Calculated properties

We ran r²SCAN ΔSCF on r²SCAN+rVV10 geometries on a Cl atom (bonded to Ga of the surface) of reacted HCl (split into Cl (on Ga) and H (on N)) on clean (10-10) surface of GaN (surface concentration Γ = 1.01 nm⁻²) (remark: not checked against measurements; other products may be lower) and found that its Cl 2p3/2 binding energy shift relative to Cl bonded to H in gas-phase HCl is -4.04 eV, its Cl 2p3/2 binding-energy shift excluding final-state relaxation, relative to Cl bound to H in gaseous HCl is -1.37 eV and its final-state contribution to the Cl 2p3/2 core-level shift relative to Cl bonded to H in gas-phase HCl is -2.67 eV.
We ran ωB97X-D3(BJ) on the transition state for the gas-phase ligand-exchange reaction AlH(CH₃)₂ + TiCl₄ → AlH(CH₃)Cl + Ti(CH₃)Cl₃ (singlet pathway) and found that its unsigned imaginary frequency νi is 34 1/cm and its net Hirshfeld charge on the first reactant moiety is 0.14 e.